Simulation summary

We ran PBEsol on α-Cr ((001) biaxial strain, ε = +0.5%) (remark: doubtful: two programs disagree under PBEsol) and found that its Im(ñ) at 589 nm is 4.184 and its Im(ñ) at 193 nm is 1.623.